PBEsol on r²SCAN geometries run on clean (100)-oriented tungsten surface, one impact of a neutral 15 eV He atom, incident along the normal, on a line that passes 0.53 Å from W at the top and 1.73 Å from W 1.5 Å below the top, slab at 0 K, at the moment of the greatest force on the projectile (remark: not checked against measurements; one trajectory, not a mean) finished: potential energy V (zero for the slab at rest with the projectile far away) = 11.70 eV
r²SCAN ΔSCF on HSE06 geometries run on all-amorphous HfO₂-on-InGaZn₄O₇ stack, Hf atom (bonded to 5 O at 1.96 to 2.24 Å; 2.1 Å from the defect's centre; 0.6 Å into the amorphous HfO2 from the interface) at an O vacancy with added NH (charge +4; 0.4 Å into the amorphous InGaZn4O7 from the interface) in a stack (remark: atoms' shifts narrowly missed their lab check; one small model of the interface; includes a wider rearrangement of the stack; atoms move off their sites; the passivant doesn't stay bonded at the defect; the frozen core made Hf's shifts 21% too large in test molecules) finished: Hf 4f core-level shift with respect to the mean binding energy in the interior of a-HfO₂ without the defect = 0.40 eV
HISS run on alpha-quartz SiO₂ [P3₂21, No. 154], magnesium substituting for silicon next to tin substituting for silicon (Mg_Si–Sn_Si), N↑ − N↓ equivalent to 1 μB at q = +1 and 0 μB at q = 0 (remark: it has rearranged away from the named sites; the same atoms are lower as another defect) finished: mass-weighted structural difference ΔQ = (Σ mi ΔR_i²)^½ between charge states +1 and 0 = 4.46 amu^½ Å, max. atomic displacement, +1/0 = 0.54 Å
B2GP-PLYP-D3(BJ)//ωB97X-D3(BJ) run on gas-phase dissociative ionization e⁻ + Ta(NtBu)(NEtMe)3 → Ta(NEtMe)3⁺ + NtBu + 2 e⁻ (remark: not checked against measurements) finished: thermochemical threshold Eth(0 K) = 11.20 eV
r²SCAN+rVV10 run on polar orthorhombic ZrO₂ (space group 29) with a cation-site Si fraction of 6.25%, (001) layer strained biaxially by -1%, random alloy modelled by a single Zr₃₀Si₂O₆₄ SQS, no domain walls, long axis as 1 and polarization direction as 3, fluorite taken as the nonpolar reference (remark: not checked against measurements) finished: piezoelectric coefficient e33 = -1.37 C/m², piezoelectric coefficient e31 = -1.36 C/m², piezoelectric coefficient e32 = -1.73 C/m², piezoelectric coefficient e15 = -0.23 C/m², piezoelectric coefficient e24 = 0.95 C/m²
ωB97X-D3(BJ) run on transition state of the gas-phase reaction Ru(tmm)(CO)2 + Si(OH)(NH2)3 → RuH(OSi(NH2)3)(tmm)(CO)2, singlet path; second reactant: a molecular model of a silanol on nitride; surface modeled: silicon nitride; tmm: trimethylenemethane finished: breaking H–O bond length = 1.63 Å, H–O Mayer BO (bond being broken) = 0.16, incipient Ru–H bond distance = 1.59 Å, Mayer's bond order for the nascent ruthenium-hydrogen bond = 0.59, incipient Ru–O bond distance = 2.12 Å, Mayer's bond order for the nascent ruthenium-oxygen bond = 0.49
scalar-relativistic r²SCAN run on an isolated pair of neutral B and Mg atoms, lowest electronic state found, classical scattering by the repulsive part of the potential, B striking Mg at rest, by laboratory energy (remark: not checked against measurements) finished: nuclear stopping cross section at 144 eV = 97.6 eV Å², nuclear stopping cross section at 433 eV = 142 eV Å², nuclear stopping cross section at 1445 eV = 183 eV Å², nuclear stopping cross section at 4334 eV = 178 eV Å²
HSE06 on r²SCAN+rVV10 geometries run on charge-compensated Ga-doped tetragonal Hf₀.₅Zr₀.₅O₂ (P42/nmc) with Ga on 6.25% of cation sites and vacancies on 1.56% of O sites, +1% biaxial strain relative to the polar phase's (111) plane, lowest-energy orientation for this phase, one Hf₁₅Zr₁₅Ga₂O₆₃ SQS cell (remark: the same calculation in r2SCAN+rVV10 missed its lab check; the tetragonal cell is distorted, and is tetragonal only on average) finished: energy relative to the polar orthorhombic Pca2_1 film = 15.6 meV per formula unit